Calculated properties

formula & space group & method & result \\
\hline
HgZn7Te8 & P3m1 & Stillinger-Weber (force field) & bulk modulus 50 GPa \\
SnHfV2S8 & P2/m & BEEF-vdW & density of states within about 0.4 eV of the Fermi level 0.532 states/eV per atom; spin polarisation near the Fermi level 72.07 %; largest spin moment on one atom 1.184 μB \\